Simulation summary

- Y₂Rh₃Sn₅ (P2₁), Sn-site Al (site 5 of 5), 1 in 20: DFT-PBEsol density of states within about 0.4 eV of the Fermi level 0.441 states/eV per atom
- Zr₅ScFe₄Cu₂ (I4/mmm): DFT (r2SCAN) (remark: doubtful: the average over energy may be far from the value at the Fermi level itself, and can even change the other way) density of states within about 0.4 eV of the Fermi level 0.613 states/eV per atom
- Yb7Au3 (P63mc), La substituting for Yb (site 1 of 3), 1 in 28: DFT-PBEsol (remark: doubtful: two programs disagree under PBEsol) density of states within about 0.4 eV of the Fermi level 6.345 states/eV per atom
- InAu₂Bi (Pmma): DFT-PBEsol density of states within about 0.4 eV of the Fermi level 0.397 states/eV per atom